Computed values

DFT (r2SCAN) gives LaAu11Ga (space group C2/m) a calculated density of 15.89 g cm⁻³, an energy above the convex hull of competing phases of 19 meV per atom, an E_coh of 3.67 eV atom⁻¹ and a DOS at EF of 0.29 per eV per atom.
HSE06 (on a learned potential's structures, which DFT didn't relax again where its forces were small, with any size correction from that potential's own relaxations, and in HSE06's lattice) predicts that Zn2HfO4 (space group C2/m) has a lowest barrier to long-range interstitial Cu migration with the HSE06 hybrid functional of 0.163 eV.